| crystal | system | theory | remark | harmonic wavenumber [cm-1] |
|---|---|---|---|---|
| α-GaN | Mg<sub>Ga</sub>-Mn<sub>Ga</sub> complex, charge -1, Cs symmetry, local vibrational mode: the 3rd highest of 4, in a phonon gap | HSE06 at r²SCAN's lattice | its lab check passed, but had no case like this | 364 |